Simulation summary

Within r2SCAN ΔSCF on r2SCAN+rVV10 geometries, a Si atom (bonded to 2 C and 2 Cl) of intact adsorbed SiMe2Cl2 on bare (100)-oriented silicon surface with asymmetric dimers in a primitive (2×2) pattern (at a coverage of 0.85/nm²) (remark: not checked against measurements; at best metastable, as a reacted form is lower) is found to have an initial-state part of the Si 2p3/2 shift (relative to Si bonded to 2 C and 2 Cl in gaseous SiMe2Cl2) of 1.23 eV.
Within r2SCAN ΔSCF on r2SCAN+rVV10 geometries, a Si atom (bonded to O and 3 C) of intact adsorbed SiMe3(OEt) on bare Mo(110) slab (at a coverage of 0.89/nm²) (remark: not checked against measurements) is found to have an initial-state part of the Si 2p3/2 shift (relative to Si bonded to O and 3 C in gaseous SiMe3(OEt), after adding the adsorbate-free surface's work function) of 1.96 eV.
Within r2SCAN ΔSCF on r2SCAN+rVV10 geometries, a surface Si atom (bonded to 3 Ge; 0.9 Å below the surface's top heavy atom) of bare Si0.5Ge0.5(100), with buckled dimers (p(2×2)) (remark: one random arrangement of the alloy) is found to have a Si 2p3/2 core-level shift excluding final-state screening, relative to the same line of the substrate of 0.49 eV.
A Si atom (bonded to N and 3 C) of intact adsorbed SiMe3(NMe2) on O-precovered Ru(0001) (0.25 ML, hcp sites, 2×2) (at a coverage of 0.99/nm²) was studied in r2SCAN ΔSCF on r2SCAN+rVV10 geometries (remark: not checked against measurements), where its initial-state part of the Si 2p3/2 shift (relative to Si bonded to N and 3 C in gaseous SiMe3(NMe2), after adding the adsorbate-free surface's work function) equals 1.71 eV.
Within r2SCAN ΔSCF on r2SCAN+rVV10 geometries, a Si atom (bonded to 3 C and N) of intact adsorbed SiMe3(NMe2) on adsorbate-free (111) surface of CoSi2 with Si/Co/Si as its top three atomic layers (at a coverage of 0.91/nm²) (remark: its lab check passed, but had no case like this) is found to have a Si 2p3/2 core-level shift excluding final-state screening, relative to the same line of the substrate of 0.10 eV.